Computed values

Formula, Case, Method, Remark, Result
"acetic acid adsorbed on bare TiN(111), ending in Ti", molecularly adsorbed at 1.08 per nm², rev-vdW-DF2, "the program warned about an electronic state; may include a change of the slab's magnetic state; at best metastable, as a reacted form is lower in r2SCAN+rVV10", closest bonding distance of adsorbate C to surface Ti 2.15 angstrom
CH3CHCHC on the γ-TiAl(110) surface terminated by Al, -, rev-vdW-DF2, -, "shortest interfacial C–Ti bond, adsorbate C to surface Ti 2.08 angstrom; shortest interfacial C–Al bond, adsorbate C to surface Al 2.08 angstrom; maximum C–C bond distance in the adsorbate 1.49 angstrom; C-H bond length of the adsorbed species 1.10 angstrom"